Computed values

Crystal	Method	Remark	Enthalpy of activation at 298 K (one step, relative to separated reactants) [kJ/mol]	ΔG‡ (298 K, 1 bar), one step, relative to separated reactants [kJ/mol]	ΔG‡ (500 K, 1 bar), one step, relative to separated reactants [kJ/mol]	ΔG‡ (700 K, 1 bar), one step, relative to separated reactants [kJ/mol]
gas-phase reaction Pt(MeCp)Me3 + H2O → Pt(MeCp)Me2(OH) + CH4	ωB97M-V//PBE0-D3(BJ)	not checked against measurements; the barrier from the reactants' complex may be much higher	184.9	231	263	293